r2SCAN gives monoclinic Na₂K₂SiO₄ (C2/m, monoclinic) a minimum optical phonon frequency ω_min at the Γ point (imaginary modes negative) of -326.5 cm^-1.

PET-OMat-S (machine-learned potential) gives tetragonal CoNiTa₄ (I422, tetragonal) a minimum optical phonon frequency ω_min at the Γ point (imaginary modes negative) of 96.67 cm^-1.

PBEsol predicts that ScGaAl2N4 (P2/m) has a minimum optical phonon frequency ω_min at the Γ point (imaginary modes negative) of 152.2 cm^-1, a direction-averaged optical dielectric constant of 7.391, a lattice thermal conductivity (κxx + κyy + κzz)/3 at 300 K of 13.06 W/(m K), a directionally averaged lattice thermal conductivity at 300 K without isotope scattering of 13.10 W/(m K) and a direction-averaged n(0) of 2.719.

MACE-MPA-0+D3(BJ) (machine-learned potential) predicts that trigonal P₂Se₃ (P3̄m1, trigonal) has a minimum optical phonon frequency ω_min at the Γ point (imaginary modes negative) of 70.32 cm^-1.

r2SCAN predicts that orthorhombic Al₂GaN₃ (Immm, orthorhombic) has a minimum optical phonon frequency ω_min at the Γ point (imaginary modes negative) of 204.3 cm^-1.

PET-OMAD-S (machine-learned potential) predicts that trigonal RhKS₂ (P3̄m1, trigonal) has a minimum optical phonon frequency ω_min at the Γ point (imaginary modes negative) of 99.83 cm^-1.

PET-OMat-S (machine-learned potential) predicts that cubic AlFe₂Mo (Fm3̄m, cubic) (remark: not the ground state) has a minimum optical phonon frequency ω_min at the Γ point (imaginary modes negative) of 176.3 cm^-1.

HSE06 predicts that trigonal Ga₃InP₂As₂ (P3m1, trigonal) has a minimum optical phonon frequency ω_min at the Γ point (imaginary modes negative) of 49.75 cm^-1.

r2SCAN predicts that orthorhombic MgRb₂CsCl₅ (Immm, orthorhombic) (in the CsRb₂MgBr₅ lattice) has a minimum optical phonon frequency ω_min at the Γ point (imaginary modes negative) of 15.93 cm^-1, a direction-averaged optical dielectric constant of 2.245 and a direction-averaged n(0) of 1.498.

PBEsol gives tetragonal NbW₂B₂ (P4/mbm, tetragonal) a minimum optical phonon frequency ω_min at the Γ point (imaginary modes negative) of 97.35 cm^-1, a ρab (phonon-limited, 300 K) of 25.09 μΩ·cm, a c-axis ρe-ph at 300 K of 40.56 μΩ·cm, a λep of 0.808 and an electron mean free path (EMFP) at 300 K of 3.786 nm.

PBEsol predicts that rhombohedral Al₄Ga₃P₆Sb (R3m, rhombohedral) has a minimum optical phonon frequency ω_min at the Γ point (imaginary modes negative) of 34.90 cm^-1, a lattice thermal conductivity (κxx + κyy + κzz)/3 at 300 K of 23.20 W/(m K), a κ_lat ⊥ c at 300 K of 29.59 W/(m K), a κL,c(300 K) of 10.42 W/(m K) and a directionally averaged lattice thermal conductivity at 300 K without isotope scattering of 23.64 W/(m K).

r2SCAN gives monoclinic Ag₂Y₂Se₃S (Cm, monoclinic) (under 2 GPa pressure) a minimum optical phonon frequency ω_min at the Γ point (imaginary modes negative) of 49.60 cm^-1, a direction-averaged optical dielectric constant of 7.015 and a direction-averaged n(0) of 2.649.

PBEsol gives monoclinic AlFrS₂ (C2/c, monoclinic) (in the FrGaS₂ lattice) a minimum optical phonon frequency ω_min at the Γ point (imaginary modes negative) of 27.81 cm^-1, a direction-averaged optical dielectric constant of 3.735 and a direction-averaged n(0) of 1.933.

PBEsol gives cubic AlPdAgZr (F4̄3m, cubic) a minimum optical phonon frequency ω_min at the Γ point (imaginary modes negative) of 96.60 cm^-1, a λep of 0.774 and an electron mean free path (EMFP) at 300 K of 3.309 nm.

MACE-MPA-0 (machine-learned potential) predicts that tetragonal AgCo₂Y (P4/mmm, tetragonal) has a minimum optical phonon frequency ω_min at the Γ point (imaginary modes negative) of 73.07 cm^-1.

HSE06 predicts that V5Pd (P4/mmm) has a minimum optical phonon frequency ω_min at the Γ point (imaginary modes negative) of -60.28 cm^-1.

r2SCAN predicts that rhombohedral Mo₂Ti₃Si₂C₇ (R3m, rhombohedral) ((0001) in-plane biaxial strain of -0.75%) has a minimum optical phonon frequency ω_min at the Γ point (imaginary modes negative) of 40.48 cm^-1.

r2SCAN predicts that rhombohedral HgCd₃Te₄ (R3m, rhombohedral) has a minimum optical phonon frequency ω_min at the Γ point (imaginary modes negative) of 19.65 cm^-1.

HSE06 gives cubic RbCsO (F4̄3m, cubic) a minimum optical phonon frequency ω_min at the Γ point (imaginary modes negative) of 97.30 cm^-1.

HSE06 predicts that hexagonal VCsI₃ (P6₃/mmc, hexagonal) (remark: not the ground state) has a minimum optical phonon frequency ω_min at the Γ point (imaginary modes negative) of 17.80 cm^-1.

HSE06 gives cubic CuNi₇ (Fm3̄m, cubic) a minimum optical phonon frequency ω_min at the Γ point (imaginary modes negative) of 139.0 cm^-1.

r2SCAN gives hexagonal ZnTe (P6₃mc, hexagonal) ((112̄0) in-plane biaxial strain of +3%) a minimum optical phonon frequency ω_min at the Γ point (imaginary modes negative) of 45.01 cm^-1.

PBEsol gives rhombohedral BiLuO₃ (R3̄, rhombohedral) a minimum optical phonon frequency ω_min at the Γ point (imaginary modes negative) of 96.40 cm^-1, a direction-averaged optical dielectric constant of 5.628, a direction-averaged n(0) of 2.372 and a birefringence (ne − no) of -0.063.

HSE06 gives tetragonal Zn₃SrSi (I4mm, tetragonal) a minimum optical phonon frequency ω_min at the Γ point (imaginary modes negative) of 102.0 cm^-1.